First-principles data

## interstitial oxygen near the interface between amorphous Al2O3 and the underlying amorphous SiO2, d = 5.5 Å from interface 2 into a-Al2O3, bonding: 1 O (q = +2), 2 Al (q = -2), EF = VBM of a-Al2O3, reference: molecular O2
HSE06 hybrid DFT results
remark: one site in one model; the defect moves or rebonds away from this site; its depth differs with its charge; not checked against measurements
formation energy (charge -1): 3.15 eV

## CCHC(O)O adsorbed on Pt(111)
rev-vdW-DF2 results
remark: this method missed its lab check
formation energy (against CH4(g), H2O(g) and H2(g)): 4.53 eV

## CN on aluminum-terminated D0₂₃-structured ZrAl3(110)
optB88-vdW//rev-vdW-DF2 results
remark: the same calculation in rev-vdW-DF2 missed its lab check
formation energy (against CH4(g), NH3(g) and H2(g)): 1.79 eV

## atomic N adsorbed on Ru(0001) precovered with 3.1 Me-amd per nm², 1.59 nm² cell, Me-amd: N,N'-dimethylacetamidinate
r²SCAN+rVV10//rev-vdW-DF2 results
remark: the same calculation in rev-vdW-DF2 missed its lab check on clean surfaces
formation energy (against NH3(g) and H2(g)): -0.26 eV

## O_i in a-In-Ga-Zn-O (In:Ga:Zn = 3:1:2), site whose q = 0 optimized structure is a peroxide, cation distances 1.93 Å (Zn) and 2.44 Å (In) for one O, 2.27, 2.31 and 2.32 Å (all In) for the other, n-type limit with EF at the CBM, ½O2 reservoir
HSE06 hybrid DFT results
remark: a learned potential made the glass; not checked against measurements, and a related check on crystals missed; one site in one model
formation energy (charge 0): 1.15 eV

## atomic H adsorbed on Ni/Si-terminated NiSi(111) precovered with 1.3 (EtCp) per nm², lateral cell area: 1.54 nm²
r²SCAN+rVV10//rev-vdW-DF2 results
remark: the same calculation in rev-vdW-DF2 missed its lab check on clean surfaces
formation energy (against H2(g)): -0.75 eV

## CH2OH adsorbed on Mo(110) precovered with 3.6 PF3 per nm², 1.12 nm² cell
optB88-vdW//rev-vdW-DF2 results
remark: the same calculation in rev-vdW-DF2 missed its lab check on clean surfaces
formation energy (against CH4(g), H2O(g) and H2(g)): 0.21 eV
change in adsorption energy from the clean surface (positive if weaker): -0.27 eV

## Al(CH3)2_ad on the Al3Sc(111) facet terminated by both Al and Sc and already bearing Br adatoms at an areal density of 8.6 nm⁻², lateral cell area: 1.16 nm²
RPBE//rev-vdW-DF2 results
remark: the same calculation in rev-vdW-DF2 missed its lab check on clean surfaces; the layer rearranges into a higher form than its reference, and a lower one may exist; an adsorbed state may be short-lived
formation energy (against Al(s), CH4(g) and H2(g)): 1.13 eV

## atomic O adsorbed on Rh(211) precovered with 5.6 Cl per nm², 1.07 nm² cell
RPBE//rev-vdW-DF2 results
remark: the same calculation in rev-vdW-DF2 missed its lab check on clean surfaces
formation energy (against H2O(g) and H2(g)): 1.59 eV
change in adsorption energy from the clean surface (positive if weaker): 1.21 eV

## atomic Si on Si-precovered Ir(211) (3.7 Si/nm²), lateral cell area: 1.09 nm²
optB88-vdW//rev-vdW-DF2 results
remark: the same calculation in rev-vdW-DF2 missed its lab check on clean surfaces
formation energy (against SiH4(g) and H2(g)): -1.25 eV
change in adsorption energy from the clean surface (positive if weaker): 0.99 eV

## interstitial O near the interface of amorphous HfO2 on amorphous InGa3Zn2O8, 4.1 Å into the amorphous HfO2 from interface 2, bonded to 2 Hf + 1 O at charge 0, bonded to 5 Hf at charge -2, Fermi level at the VBM of amorphous InGa3Zn2O8, against O2 molecules
HISS results
remark: one site in one model; not checked against measurements
formation energy (charge 0): 1.28 eV

## extra H₂O molecule, whole or dissociated into two OH groups, in amorphous Ga-Zn oxide (Ga:Zn = 2:1), at a site beside a void where it rests at charge 0 as a whole molecule, with O bonded to Zn at 2.05 Å, Fermi level at the conduction band minimum, against water vapour
r2SCAN meta-GGA results
remark: a learned potential made the glass; not checked against measurements, and a related check on crystals missed; without dispersion; one site in one model
formation energy (charge 0): -0.90 eV

## interstitial oxygen near the interface between amorphous HfO2 and the underlying amorphous Al2O3, d = 5.1 Å from interface 2 into a-Al2O3, bonding: 2 O (q = +2), 3 Al (q = -2), EF = VBM of a-HfO2, reference: molecular O2
HISS results
remark: one site in one model; includes a wider rearrangement of the stack; the defect moves or rebonds away from this site; not converged with the cell's size; not checked against measurements
formation energy (charge -2): 4.49 eV

## As vacancy near the pseudomorphic In0.5Al0.5As/In0.5Ga0.5As(001) interface, 2.2 Å into the In0.5Al0.5As from interface 1, at a site bonded to 2 Al + 2 In, Fermi level at the VBM of In0.5Ga0.5As, against grey As
HSE06 hybrid DFT results
remark: one site in one model; includes a wider rearrangement of the stack; not checked against measurements
formation energy (charge -2): 5.36 eV

## interstitial O near the interface of amorphous ZrO2 on amorphous SiO2, 0.6 Å into the amorphous ZrO2 from interface 1, bonded to 2 O at charge +2, bonded to 2 Si + 1 Zr at charge -2, Fermi level at the VBM of amorphous ZrO2, against O2 molecules
HISS results
remark: one site in one model; the defect moves or rebonds away from this site; not checked against measurements
formation energy (charge +1): -1.20 eV
formation energy (charge 0): 0.88 eV

## atomic H adsorbed on Si-terminated IrSi(011) (axes b < a < c) precovered with 5.1 OH per nm², lateral cell area: 1.57 nm²
rev-vdW-DF2 results
remark: this method missed its lab check on clean surfaces
formation energy (against H2(g)): -0.58 eV
change in adsorption energy from the clean surface (positive if weaker): -0.22 eV

## V_Ga near the SiO2/Al0.25Ga0.75N interface on the polar faces of Al0.25Ga0.75N, 3.2 Å into the Al0.25Ga0.75N from interface 1, the metal face, (0001), of Al0.25Ga0.75N against SiO2, at a site bonded to 4 N, Fermi level at the VBM of Al0.25Ga0.75N, against α-Ga
HSE06 hybrid DFT results
remark: one site in one model; not converged with the cell's size; a hybrid's energy for a metal is a doubtful reference; not checked against measurements
formation energy (charge -3): 14.13 eV

## F on O's site in amorphous InGaZnO4, at an O site originally bonded to Ga at 1.86 Å, Zn at 1.97 Å, In at 2.21 Å, Fermi level at the conduction band minimum, against ½F2 and ½O2
HSE06 (relaxed in HSE06) results
remark: a learned potential made the glass; not checked against measurements; one site in one model; includes a lasting rearrangement of the glass
formation energy (charge +1): -0.70 eV

## vacant Si site near the interface between a SiO2 overlayer and Si0.75Ge0.25(110) constrained to the in-plane lattice of Si, interface 2, 0.8 Å into the Si0.75Ge0.25 layer, first shell 1 O + 3 Si, EF at the VBM (Si0.75Ge0.25), μ_Si from elemental Si
HSE06 hybrid DFT results
remark: one site in one model; includes a wider rearrangement of the stack; not checked against measurements
formation energy (charge -1): 3.20 eV

## Cu on In's site near the interface of amorphous HfO2 on amorphous In3GaZn2O8, 0.6 Å into the amorphous In3GaZn2O8 from interface 2, at a site bonded to 6 O, Fermi level at the VBM of amorphous In3GaZn2O8, against fcc Cu and tetragonal In
HISS results
remark: one site in one model; not converged with the cell's size; a hybrid's energy for a metal is a doubtful reference; not checked against measurements
formation energy (charge 0): 4.28 eV

## CHCHNH2 adsorbed on Al-terminated NiAl(100)
r²SCAN+rVV10//rev-vdW-DF2 results
remark: the same calculation in rev-vdW-DF2 missed its lab check
formation energy (against CH4(g), NH3(g) and H2(g)): 0.67 eV

## Ru(CH3CH(CH2)CH3)Cl(CO)3 adsorbed on Al/Ru-terminated RuAl(110)
RPBE//rev-vdW-DF2 results
remark: the same calculation in rev-vdW-DF2 missed its lab check; a ligand is bound by another atom than usual
formation energy (against Ru(s), CH4(g), H2O(g), HCl(g) and H2(g)): 7.16 eV

## interstitial O in amorphous In-Ga oxide (In:Ga = 1:1), at a site where it rests at charge 0 as a peroxide ion, with O bonded to Ga at 1.94 Å, In at 2.27 Å, and O bonded to Ga at 1.89 Å, Ga at 2.07 Å, Fermi level at the conduction band minimum, against ½O2
r2SCAN meta-GGA results
remark: a learned potential made the glass; not checked against measurements, and a related check on crystals missed; one site in one model
formation energy (charge 0): 0.67 eV
formation energy (charge -2): -0.31 eV

## adsorbed cyclo[CCHCHCHCHCHCHCH] on η2-phase CuAl(001) with Al/Cu termination (lattice axes ordered b < c < a)
r²SCAN+rVV10//rev-vdW-DF2 results
remark: the same calculation in rev-vdW-DF2 missed its lab check
formation energy (against CH4(g) and H2(g)): 10.32 eV